Relaxed structures from a DFT study of N2H4 adsorbed on a free monolayer of MoS2, with one top S in 16 missing

They can include metastable forms and reference structures, such as a clean host or a free molecule. Learned potentials proposed many of the starting structures, and made any amorphous part.

A slab (H4Mo16N2S31), relaxed in r2SCAN+rVV10 with the first atom held:
53
Lattice="12.6927 0 0 -6.3464 10.9922 0 0 0 20" pbc="T T F"
S 1.587 0.916 5.052
S -1.564 6.409 5.05
S 7.932 6.403 5.01
S -3.156 9.181 5.009
S 4.768 0.926 5.073
S 7.942 0.922 5.093
S 0.008 3.651 5.072
S 3.183 3.669 5.064
S 6.351 3.668 5.074
S 9.525 3.653 5.076
S 1.611 6.428 5.072
S 4.77 6.428 5.052
S 0.022 9.177 5.076
S 6.307 9.194 5.089
S 11.107 0.849 5.158
S 3.241 9.21 5.158
Mo 6.411 7.358 6.544
Mo -4.744 10.021 6.543
Mo 0.007 1.827 6.638
Mo 3.179 1.835 6.618
Mo 6.349 1.841 6.637
Mo -1.579 4.583 6.618
Mo 1.598 4.584 6.621
Mo 4.769 4.59 6.618
Mo 7.937 4.601 6.618
Mo -3.178 7.342 6.575
Mo 0.01 7.336 6.618
Mo 3.191 7.341 6.638
Mo -1.594 10.078 6.617
Mo 9.507 1.846 6.66
Mo 1.577 10.096 6.659
Mo 4.82 10.051 6.796
S 1.587 0.853 8.146
S 4.823 6.46 8.146
S 4.752 0.917 8.179
S 7.918 0.935 8.213
S 11.105 0.982 8.217
S 0.012 3.675 8.178
S 3.181 3.67 8.177
S 6.351 3.686 8.179
S 9.517 3.704 8.186
S -1.595 6.428 8.151
S 1.592 6.413 8.178
S 7.939 6.487 8.156
S -3.226 9.134 8.155
S 3.124 9.144 8.216
S -0.027 9.158 8.186
H 6.016 8.441 9.017
N 5.864 9.449 9.043
H 6.807 9.839 9.015
H 4.421 9.332 10.404
N 5.35 9.743 10.357
H 5.209 10.75 10.395

A slab (H4Mo16N2S31), relaxed in r2SCAN+rVV10 with the first atom held:
53
Lattice="12.6927 0 0 -6.3464 10.9922 0 0 0 20" pbc="T T F"
S 1.587 0.916 5.052
S 11.106 0.984 4.946
S 1.564 6.477 4.944
S 4.761 6.47 4.904
S 7.924 6.495 4.946
S 3.157 9.249 4.903
S 4.752 0.99 4.986
S 7.925 0.994 4.967
S -0.007 3.719 4.966
S 3.168 3.72 4.97
S 6.342 3.736 4.968
S 9.51 3.737 4.957
S -1.61 6.495 4.966
S -0.021 9.244 4.969
S 6.386 9.261 4.982
S -3.24 9.277 5.051
Mo 6.282 7.426 6.437
Mo 4.745 10.089 6.437
Mo -0.007 1.894 6.532
Mo 6.345 1.909 6.531
Mo 9.514 1.903 6.511
Mo -1.597 4.652 6.515
Mo 1.58 4.651 6.512
Mo 4.757 4.669 6.512
Mo 7.924 4.658 6.512
Mo -3.19 7.409 6.531
Mo -0.009 7.403 6.511
Mo 3.178 7.409 6.469
Mo 1.595 10.146 6.511
Mo 3.187 1.913 6.554
Mo -1.576 10.164 6.552
Mo -4.819 10.118 6.69
S 11.107 0.921 8.039
S 1.596 6.496 8.044
S 7.87 6.529 8.039
S 4.755 6.555 8.05
S 3.227 9.202 8.049
S 1.588 1.049 8.111
S 4.775 1.002 8.107
S 7.942 0.985 8.072
S -0.011 3.742 8.072
S 9.512 3.738 8.071
S 3.176 3.772 8.08
S 6.343 3.754 8.073
S -1.592 6.481 8.071
S -3.123 9.211 8.109
S 0.028 9.226 8.079
H 6.654 8.513 8.91
N 6.828 9.518 8.939
H 5.894 9.929 8.918
H -4.422 9.355 10.297
N -5.339 9.794 10.253
H -5.168 10.797 10.292

A slab (H4Mo16N2S31), relaxed in r2SCAN+rVV10 with the first atom held:
53
Lattice="12.6927 0 0 -6.3464 10.9922 0 0 0 20" pbc="T T F"
S 1.587 0.916 5.052
S 6.331 9.173 5.001
S 4.75 0.933 5.104
S 7.916 0.933 5.105
S 11.075 0.911 5.058
S -0.015 3.676 5.081
S 3.168 3.673 5.093
S 6.333 3.674 5.105
S 9.494 3.671 5.097
S -1.602 6.425 5.08
S 1.577 6.428 5.081
S 4.77 6.423 5.059
S 7.893 6.421 5.058
S -3.191 9.194 5.051
S -0.014 9.184 5.092
S 3.169 9.197 5.057
Mo -0.015 1.815 6.611
Mo 3.153 1.835 6.646
Mo -1.605 4.591 6.638
Mo 1.577 4.592 6.637
Mo 4.751 4.603 6.647
Mo -0.014 7.347 6.637
Mo -3.213 7.356 6.609
Mo 3.187 7.36 6.615
Mo 6.335 7.402 6.575
Mo -4.821 10.062 6.563
Mo -1.612 10.091 6.646
Mo 1.584 10.09 6.646
Mo 4.797 10.062 6.575
Mo 6.333 1.846 6.664
Mo 9.51 1.834 6.651
Mo 7.911 4.604 6.651
S 1.525 0.855 8.164
S 4.734 0.923 8.211
S 7.929 0.921 8.213
S 11.14 0.857 8.169
S -0.014 3.656 8.177
S 3.155 3.679 8.2
S 6.33 3.691 8.214
S 9.509 3.68 8.203
S -1.62 6.437 8.176
S 1.592 6.438 8.178
S 4.786 6.498 8.164
S 7.882 6.503 8.168
S -3.274 9.169 8.163
S -0.014 9.169 8.2
S 3.242 9.174 8.166
H 6.934 9.113 9.669
N 6.054 8.921 10.144
H 5.775 9.767 10.626
H 5.993 7.006 10.656
N 6.184 7.886 11.123
H 7.13 7.836 11.487

A slab (H4Mo16N2S31), relaxed in r2SCAN+rVV10 with the first atom held:
53
Lattice="12.6927 0 0 -6.3464 10.9922 0 0 0 20" pbc="T T F"
S 1.587 0.916 5.052
S 4.746 0.914 5.116
S 7.912 0.914 5.116
S 11.071 0.916 5.051
S -0.017 3.681 5.092
S 3.172 3.67 5.119
S 6.329 3.664 5.135
S 9.487 3.67 5.117
S -1.62 6.421 5.114
S 1.586 6.421 5.115
S 6.329 9.105 5.131
S -3.2 9.157 5.094
S -0.018 9.162 5.106
S 3.164 9.156 5.094
S 4.81 6.442 5.201
S 7.848 6.442 5.199
Mo -0.017 1.817 6.617
Mo -4.827 10.113 6.585
Mo 4.791 10.113 6.585
Mo 3.145 1.82 6.66
Mo 6.329 1.825 6.68
Mo 9.513 1.82 6.66
Mo -1.606 4.58 6.66
Mo 1.572 4.581 6.661
Mo 4.746 4.558 6.703
Mo 7.912 4.557 6.701
Mo -3.201 7.332 6.68
Mo -0.017 7.331 6.663
Mo 3.167 7.333 6.681
Mo -1.608 10.075 6.66
Mo 1.573 10.075 6.66
Mo 6.331 7.389 6.839
S 1.51 0.879 8.198
S 4.73 0.904 8.221
S 7.928 0.904 8.221
S 11.147 0.878 8.198
S -0.018 3.644 8.193
S 3.132 3.638 8.229
S 9.527 3.637 8.228
S -1.598 6.412 8.22
S 1.563 6.413 8.221
S -3.256 9.186 8.188
S -0.018 9.159 8.22
S 3.219 9.188 8.188
S 6.33 3.638 8.255
S 4.696 6.374 8.26
S 7.964 6.372 8.258
N 6.328 8.594 9.087
H 5.499 9.189 9.068
H 7.103 9.256 9.055
H 5.584 7.345 10.442
H 7.205 7.435 10.443
N 6.361 8.002 10.401
